crystal; symmetry; system; theory; result
RhCo(11-20) slab; P-6m2, No. 187; slab thickness = 8.0 Å; DFT-PBE; "mean distance to the nearest neighbour 2.485 Å; distance between the film's outermost nuclei 6.644 Å; shortest distance between two atoms 2.413 Å"
beta-ZrNCl; -; 2D sheet, 1 ML; r2SCAN+D3(BJ); "mean distance to the nearest neighbour 2.338 Å; height between the outermost atoms 6.233 Å; lattice constant a 3.604 Å"
Th2S3-type Ti2O3(100) slab; Pnma, No. 62; slab thickness = 7.9 Å; DFT-PBE; "mean distance to the nearest neighbour 1.963 Å; distance between the film's outermost nuclei 7.975 Å; shortest distance between two atoms 1.837 Å"
ThCr2Si2-type BaPd2As2(100) slab; I4/mmm, No. 139; slab thickness = 4.5 Å; DFT-PBEsol; "mean distance to the nearest neighbour 2.589 Å; distance between the film's outermost nuclei 2.430 Å; shortest distance between two atoms 2.474 Å"
Zn2STe(11-20) slab; R3m, No. 160; slab thickness = 8.1 Å; DFT-PBEsol; "mean distance to the nearest neighbour 2.356 Å; distance between the film's outermost nuclei 7.000 Å; shortest distance between two atoms 2.260 Å"
InN(10-10) slab; -; slab thickness = 9.2 Å; DFT (r2SCAN); "mean distance to the nearest neighbour 2.098 Å; distance between the film's outermost nuclei 7.173 Å; shortest distance between two atoms 2.045 Å"
PdNi2(010) slab; Immm, No. 71; slab thickness = 8.8 Å; DFT-PBEsol; "mean distance to the nearest neighbour 2.472 Å; distance between the film's outermost nuclei 7.145 Å; shortest distance between two atoms 2.428 Å"
CoNiB(010) slab; Ima2, No. 46; slab thickness = 5.0 Å; DFT-PBE; "mean distance to the nearest neighbour 1.977 Å; distance between the film's outermost nuclei 4.016 Å; shortest distance between two atoms 1.940 Å"
TiGeSi; Fdd2; (100) surface, 6.2 Å film; DFT-PBE; "mean distance to the nearest neighbour 2.529 Å; distance between the film's outermost nuclei 5.237 Å; shortest distance between two atoms 2.483 Å"
A-type Y2O3; P-3m1; (0001) surface, 5.9 Å film; DFT-PBE; "mean distance to the nearest neighbour 2.289 Å; distance between the film's outermost nuclei 4.250 Å; shortest distance between two atoms 2.215 Å"
Ni2AlAs(010) slab; Pmc2_1, No. 26; slab thickness = 5.7 Å; DFT-PBE; "mean distance to the nearest neighbour 2.357 Å; distance between the film's outermost nuclei 4.742 Å; shortest distance between two atoms 2.282 Å"
VCoNiSi3(11-20) slab; R3m, No. 160; slab thickness = 5.7 Å; DFT-PBEsol; "mean distance to the nearest neighbour 2.267 Å; distance between the film's outermost nuclei 3.885 Å; shortest distance between two atoms 2.230 Å"